Calculated properties

- NaSc3S4 (No. 166): r2SCAN formation energy from the elements -2.1 eV atom⁻¹
- Ba4In2Te2Se5 (No. 127), (100) face: r2SCAN+rVV10 E_vac − E_VBM 5.0 eV
- CdGaAsS (No. 29): G0W0@r2SCAN calculated E_g (G0W0) 1.85 eV
- BaCu4Ge2 (No. 166), (0001) face: r2SCAN WF 2.0 eV